First-principles data

Q: What does r2SCAN meta-GGA give for orthorhombic Mn3Al2B2 [Cmmm]?
A: The highest magnetic moment on any atom is 2.97 μ_B, the saturation magnetisation μ_0M_s is 0.00 T, the magnitude of the spin polarization at the Fermi level is 0.00 % and the ferromagnetic stabilization energy relative to the lowest competing magnetic order is -45 meV per magnetic atom.

Q: What does r2SCAN meta-GGA give for rhombohedral Mg3TeO6 [R-3]?
A: The self-trapped hole level depth is 2.18 eV and the self-trapping energy E_ST of a hole is 0.797 eV.

Task: estimate the r2SCAN meta-GGA result for the (100) surface plane of orthorhombic Sm2GeB2O8 [Pbcn] (remark: 4f levels left out).
Answer: ionisation energy 7.0 eV

Task: estimate the r2SCAN meta-GGA result for Gd7LuNb8O32 [C2].
Answer: mean atomic volume 13 Å³/atom

Q: What does r2SCAN+rVV10 give for rhombohedral ScAlCO [R-3m]?
A: The density ρ is 3.59 g/cc, the E_hull (compound itself excluded from the hull) is 15 meV/atom and the cohesive energy (E_coh) is 6.58 eV atom⁻¹.

Q: What does r2SCAN meta-GGA give for monoclinic Nd2CoGe2 [C2/m] (remark: 4f moments left out)?
A: The magnetic moment per atom is 0.1 μ_B/atom.

Task: estimate the r2SCAN meta-GGA result for L12 Ni3In.
Answer: lowest energy change on exchanging the positions of two dissimilar atoms 0.87 eV

Task: estimate the the study of a defect (r2SCAN, against HSE06's band edges) result for a beryllium-on-aluminum substitution in orthorhombic Sr2Al2O5 [Ima2].
Answer: formation energy of the defect with the Fermi level at mid-gap, under growth conditions that favour it -0.22 eV

Q: What does the study of a defect in HSE06 (with r2SCAN's lattice and size correction) give for a calcium-on-titanium substitution in beta-Bi2Ti4O11?
A: The defect acceptor ionization energy E_A − E_V calculated with HSE06 is 0.97 eV and the HSE06 trap depth of the deepest defect level, relative to the nearest band edge is 0.97 eV.

Task: estimate the r2SCAN+rVV10 result for orthorhombic Sc3SnO [Cmcm].
Answer: incompressibility 107 GPa

Task: estimate the r2SCAN meta-GGA result for orthorhombic BeSiN2 [Pna21].
Answer: density ρ 3.24 g/cc, E_hull (compound itself excluded from the hull) -143 meV/atom and cohesive energy (E_coh) 5.91 eV atom⁻¹
When it is measured, the density is 3.24 g/cm³ (298 K, X-ray).

Task: estimate the r2SCAN meta-GGA result for tetragonal LaIr2Ga2 [P4/nmm].
Answer: mean atomic volume 19 Å³/atom

Q: What does r2SCAN meta-GGA give for the (011) surface of Pt13B2 [P-1]?
A: The surface energy is 2.0 J m⁻².

Task: estimate the r2SCAN meta-GGA result for rhombohedral ZnInGaO4 [R3m].
Answer: density ρ 6.37 g/cc, E_hull (compound itself excluded from the hull) 23 meV/atom and cohesive energy (E_coh) 4.43 eV atom⁻¹
Experiment gives ZnInGaO4 (amorphous) a density of 5.9 g/cm³ (film, X-ray reflectivity).

Q: What does r2SCAN meta-GGA give for the (201) surface plane of tetragonal La2Al2Sn [P4/mbm] (remark: on (201), N next to La, H to Al and La)?
A: The energy barrier for NH3 dissociation from the molecularly adsorbed state (r²SCAN) is 0.82 eV, the energy of the NH3 dissociation transition state with the r2SCAN functional is -0.057 eV and the NH3 dissociated-state energy with the fragments next to each other (r2SCAN meta-GGA) is -1.55 eV.

Task: estimate the NEVPT2 result for monoclinic Mg5ZnO6 [C2/m].
Answer: d–d excitation energy to the ³T_2(F) state of nickel(II) 1.144 eV, E(³T_1(F)) of Ni²⁺ 1.93 eV and E(³T_1(P)) of Ni²⁺ 3.48 eV